* Sr4CdO5(001) surface (space group I4/m): r²SCAN surface energy 0.6 J/m2
* Mn2Al2Sb (space group C2/m), (11-1) surface: r²SCAN surface energy 0.6 J/m2
* V6MnGa(11-26) surface (space group R-3m): r²SCAN surface energy 2.6 J/m2
* Hf2ZrN2(01-18) surface (space group R-3m): r2SCAN+rVV10 surface energy 2.4 J/m2